Crystal; System; Method; Remark; Closest nonbonded contact between adsorbate Mg and surface H [Å]
MgCp2 adsorbed on Si0.5Ge0.5(100)-(2×1), with one H on each dimer atom; adsorbed as the whole molecule, 0.82 per square nanometre; r2SCAN+rVV10; one random arrangement of the alloy; 3.24